DFT results

Crystal  Space group  Method  Remark  Result
InTi₂Hf₃  Cmmm, No. 65  DFT-r2SCAN  -  Fermi-level density of states 0.66 per eV per atom
Ti6MnAs2  P-62m  DFT-r2SCAN  -  reflectivity at 450 nm 49 %; reflectivity at 550 nm 52 %; reflectivity at 633 nm 57 %; reflectivity at 650 nm 58 %
C₉H₈N₂O  P1̄, No. 2  r2SCAN+rVV10  -  mean atoms-in-molecules (AIM) basin volume for C 9.5 Å³; mean atoms-in-molecules (AIM) basin volume for H 5.8 Å³; mean atoms-in-molecules (AIM) basin volume for O 18.3 Å³; mean atoms-in-molecules (AIM) basin volume for N 14.6 Å³
CrMo₄Si₃  I4/mcm, No. 140  DFT-r2SCAN  metallic, and in good metals electrons carry most of the heat  B/G ratio 1.77; longitudinal speed of sound 7.22 km s⁻¹; transverse sound velocity 4.10 km s⁻¹; v_m 4.56 km s⁻¹; Debye characteristic temperature 565 K; minimal lattice thermal conductivity (k_min) 1.5 W/(m·K)